Simulation summary

At the r²SCAN level, GaTi₂N (R3̄m) shows a volume per atom of 12.9 Å^3/atom. At the GGA-PBEsol level, lithium thiophosphate (Li₃PS₄) (P4̄3m) shows a volume per atom of 26.4 Å^3/atom. At the r²SCAN level, Al₄InP₂N₃ (R3m) shows a volume per atom of 15.1 Å^3/atom. At the GGA-PBEsol level, Ca2Mg3La (P4/mmm) shows a volume per atom of 30.2 Å^3/atom. According to HISS, PbSnSSe (P2/m) has a volume per atom of 26.9 Å^3/atom. According to SG4, Ta₂Hf₂CN₃ (P3m1) has a volume per atom of 11.0 Å^3/atom. According to PET-OMat-S (machine-learned potential), Ta₃CdB₈ (P6/mmm) has a volume per atom of 10.5 Å^3/atom. According to N12, ordered AuGaTe₁.₅Se₀.₅ (C2) (-3.6% isotropic strain within the (001) plane) has a volume per atom of 27.4 Å^3/atom. At the r²SCAN level, GaBP2 (P-4m2) (at 4 GPa) shows a volume per atom of 15.2 Å^3/atom. According to GGA-PBEsol, Nb2Ni4Al3Ge3 (I4/mmm) (at 20 GPa) has a volume per atom of 12.1 Å^3/atom. At the r²SCAN level, gallium tantalate (GaTaO₄) (F4̄3m) shows a volume per atom of 25.0 Å^3/atom. According to GGA-PBEsol, SnRu₂MnSc₂ (P3̄m1) has a volume per atom of 16.1 Å^3/atom. According to r²SCAN, Mg2Zn4S5Se (Pmm2) has a volume per atom of 17.1 Å^3/atom. At the HISS level, Al₂Ti₅ (C2/m) (external pressure of 6 GPa) shows a volume per atom of 15.7 Å^3/atom. At the SevenNet-0 (machine-learned potential) level, calcium indate (CaIn₂O₄) (Fd3̄m) (-3.6% isotropic strain within the (001) plane) shows a volume per atom of 14.4 Å^3/atom. At the GGA-PBEsol level, Cd2Si2PSbAs2 (C2) (-1% uniaxial strain along [010]) shows a volume per atom of 24.2 Å^3/atom.